{"compound": "symmetric Σ33 [1-10] (554) tilt GB of fcc-Cu", "method": "DFT (r2SCAN)", "remark": "not checked against measurements; may depend on the cell's size", "work of separation to the crystal's plain, relaxed faces [J/m²]": 2.78}